Calculated properties

formula, case, method, remark, result
Re_6 on single-layer WS2, "most stable configuration found, no reaction with the surface", rev-vdW-DF2, the same calculation in r2SCAN+rVV10 missed its lab check, "energy per metal atom referenced to the bulk phase of the metal 3.15 eV; cohesive energy per atom of the adsorbed cluster, including its bonding to the surface, vs. free atoms (positive = bound) 4.93 eV"
dissociation of adsorbed CH3CH2OH into adsorbed CH3CHOH and H on C2H5-precovered Ru(0001) (4.9 C2H5 per nm²), in-plane cell area 1.02 nm², harmonic transition-state theory on r2SCAN+rVV10//rev-vdW-DF2, "the same calculation in rev-vdW-DF2 missed its lab check on clean surfaces' barriers; the layer has a lower arrangement that the search missed; the barrier may be too high, as the path starts above the reactants' lowest state; the search may have missed a lower arrangement of the layer", "lg(k_fwd/s⁻¹) at 200 °C 1.9; lg(k_fwd/s⁻¹) at 300 °C 3.7; lg(k_fwd/s⁻¹) at 400 °C 5.1; log10 of the reverse rate constant in s⁻¹ at 300 °C, per site at unit coverages 5.1; log10 of the reactive sticking probability at 300 °C, assuming no blocking by the layer -6.8"
Rh at the Σ13 (431)[-111] symmetric tilt grain boundary in bcc Mo, one solute atom per 1.01 nm², r2SCAN, only its sign was checked against measurements, "effect of solute on work of separation, per solute atom, Rice-Wang (positive = cohesion-enhancing, negative = embrittling), ground-state solute site on either fracture surface -0.28 eV; change in ideal work of separation per area, solute in its most stable free-surface site on either side -0.04 J/m²"
Al(CH3)2Cl adsorbed on an Al/Ni-terminated NiAl(110) slab already carrying 2.4 dmap per nm², "1.64 nm² cell, dmap: 1-dimethylamino-2-propoxide", r2SCAN+rVV10//rev-vdW-DF2, the same calculation in rev-vdW-DF2 missed its lab check on clean surfaces; the layer has a lower arrangement that the search missed, "adsorption energy, with more negative values meaning stronger binding -0.79 eV"